Simulation summary

At the WC level, the Au_Ag defect in gamma-CuTi-type TiAg (1 in 16) (remark: doubtful: it includes the strain energy of another functional's geometry) shows a substitutional energy of -0.6 eV.
According to SCAN, intermetallic Fe3Sn in Fm-3m has a calculated Eg of 0.0 eV.
Experimentally, HfO2 (phase not stated) has an electron affinity of 2.7 eV. According to DFT (r2SCAN), a (1 0 0)-oriented surface of rutile hafnium dioxide in P42/mnm (12.0 Å film) has an electron affinity χ of 3.5 eV.
According to PBE0, the P_N defect in nitrate of soda (NaNO3) in R32 (1 in 9) has a calculated largest eigenvalue gap in the neighborhood of the Fermi level of 5.603 eV and a calculated highest occupied to lowest unoccupied eigenvalue gap of 5.603 eV.
According to DFT (PBEsol), a (1 1 0)-oriented surface of Si3Ge2C3 in Fmm2 (7.1 Å film) has a work function Φ of 4.8 eV.
At the DFT (PBE) level, the cerium iron cobalt phosphide CeFeCoP2 in I-4m2 shows a V/N of 15 Å³ per atom.
According to HSE06@PBE, HfSiC2 in R3m has a calculated largest eigenvalue gap in the neighborhood of the Fermi level of 2.055 eV and a calculated highest occupied to lowest unoccupied eigenvalue gap of 2.055 eV.
According to WC, a (11-20)-oriented surface of AgBiAsI in P3m1 (6.4 Å film) (remark: doubtful: it includes the strain energy of another functional's geometry) has a surface energy σ of 0.5 J m-2.
According to DFT-LDA, the aluminum gallium niobium nitride Al2GaNb3N8 in Pm has an electron band mass of 0.91 m_0.
At the MACE-MPA-0 (machine-learned potential) level, RhNi2Al3 in C2/m shows an E_f of -0.8 eV atom⁻¹.
At the DFT (PBEsol) level, a (1 0 0)-oriented surface of titanium niobium silicide TiNbSi4 in Pmma (7.1 Å film) shows a DOS within ~0.2 eV of EF of 0.451 states/eV per atom.
In the lab, bulk GeO2 (hexagonal, quartz type, P3121) shows a band gap of 6.6 eV. At the revTPSS level, a (0001)-oriented surface of quartz-type germanium oxide (9.5 Å film) shows a calculated Eg of 3.8 eV.
According to LDA (VWN), the (11-20) surface of TaN in P-6m2 (7.3 Å film) (remark: doubtful: it includes the strain energy of another functional's geometry) has a surface energy σ of 3.6 J m-2.
According to DFT (PBEsol), ordered Be3Zn0.5Cd0.5O4 in Imm2 has a mean bond length at the Cd site for 4-fold coordination of 2.070 Å.
At the r²SCAN+rVV10 level, a film with its surfaces parallel to the (001) planes of columbium (Nb) (about 12 Å thick, with Ti for the outermost Nb) shows a work function Φ of 3.4 eV.
At the SevenNet-l3i5 (machine-learned potential) level, a (11-20)-oriented surface of barium mercury oxide BaHgO2 in R-3m (8.4 Å film) shows a surface energy σ of 0.3 J m-2.